Density, by material and method

### L21 Co2TiSn
| source | value | notes |
|---|---|---|
| DFT-PBEsol | 8.726 g/cm³ | calculated |
| DFT (LDA) | 9.012 g/cm³ | calculated |
| r2SCAN+rVV10 | 8.59 g/cm³ | calculated |
| DFT-PBE | 8.37 g/cm³ | calculated |
| DFT-r2SCAN | 8.5 g/cm³ | calculated |
| experiment | 8.49 g/cm³ | AlCu2Mn type, X-ray density |

### TlAgSe (Pnma)
| source | value | notes |
|---|---|---|
| DFT-PBE | 8.528 g/cm³ | calculated |
| DFT-r2SCAN | 8.74 g/cm³ | calculated |
| optB86b-vdW | 8.92 g/cm³ | calculated |
| DFT-HSE06 | 8.634 g/cm³ | calculated |
| r2SCAN+rVV10 | 8.99 g/cm³ | calculated |
| vdW-DF-cx | 9.14 g/cm³ | calculated |
| HSE06+D3 | 9.33 g/cm³ | calculated |
| HSEsol | 9.14 g/cm³ | calculated |
| experiment | 8.93 g/cm³ | TiNiSi type, X-ray diffraction |

### tetragonal ReSi2
| source | value | notes |
|---|---|---|
| r2SCAN+rVV10 | 10.33 g/cm³ | calculated |
| DFT-PBEsol | 10.31 g/cm³ | calculated |
| DFT-r2SCAN | 10.28 g/cm³ | calculated |
| DFT-PBE | 10.07 g/cm³ | calculated |
| experiment | 10.66 g/cm³ | tetragonal |
| experiment | 10.7 g/cm³ | MoSi2 type (C11b), X-ray density |
| experiment | 10.71 g/cm³ | tetragonal, MoSi2 type |

### Ce5Si4 (P41212)
| source | value | notes |
|---|---|---|
| DFT-r2SCAN | 5.72 g/cm³ | calculated |
| experiment | 5.707 g/cm³ | X-ray |

### PdB2O4 (I-42d)
| source | value | notes |
|---|---|---|
| r2SCAN+rVV10 | 4.94 g/cm³ | calculated |
| r2SCAN0 | 5 g/cm³ | calculated |
| DFT-r2SCAN | 4.91 g/cm³ | calculated |
| experiment | 4.92 g/cm³ | CuB2O4 type, single crystal, calculated from lattice parameters, X-ray |

### La2(SO4)3 (C2/c)
| source | value | notes |
|---|---|---|
| DFT-r2SCAN | 3.74 g/cm³ | calculated |
| experiment | 3.6 g/cm³ | given as specific gravity |

### CaAlB3O7 (Cmme)
| source | value | notes |
|---|---|---|
| DFT-HSE06 | 3.46 g/cm³ | calculated |
| DFT-r2SCAN | 3.45 g/cm³ | calculated |
| r2SCANh | 3.47 g/cm³ | calculated |
| experiment | 3.44 g/cm³ | johachidolite, calculated from X-ray cell |

### Sr3AlSb3 (Cmce)
| source | value | notes |
|---|---|---|
| r2SCAN+rVV10 | 4.56 g/cm³ | calculated |
| DFT (LDA) | 4.83 g/cm³ | calculated |
| DFT-r2SCAN | 4.5 g/cm³ | calculated |
| experiment | 4.68 g/cm³ | orthorhombic, directly measured density |

### scheelite-type NH4TcO4
| source | value | notes |
|---|---|---|
| r2SCAN+rVV10 | 2.85 g/cm³ | calculated |
| experiment | 2.73 g/cm³ | - |

### LiYbW2O8 (P2/c)
| source | value | notes |
|---|---|---|
| DFT-r2SCAN | 7.83 g/cm³ | calculated |
| experiment | 7.89 g/cm³ | single crystal, X-ray density |

### pakhomovskyite (Co3(PO4)2·8H2O)
| source | value | notes |
|---|---|---|
| r2SCAN+U+rVV10 | 2.91 g/cm³ | calculated |
| experiment | 2.769 g/cm³ | 298 K |
| experiment | 2.77 g/cm³ | powder, 298 K |

### CsMn4Cl9 (I41/a)
| source | value | notes |
|---|---|---|
| r2SCAN+U+rVV10 | 3.23 g/cm³ | calculated |
| experiment | 3.26 g/cm³ | pycnometric |
| experiment | 3.22 g/cm³ | X-ray density |